First-principles data

## MnHf3N3 in P4/nmm
DFT-r2SCAN results
calculated band gap: 0.0 eV

## VRu2B in P21/c
DFT-r2SCAN results
formation energy: -0.4 eV/atom

## TlGeSe in R-3m
r2SCAN+rVV10 results
bulk modulus: 34 GPa

## ordered NiSe0.25S0.75 in P-6m2
DFT-r2SCAN results
shear modulus: 48 GPa
Young's modulus: 124 GPa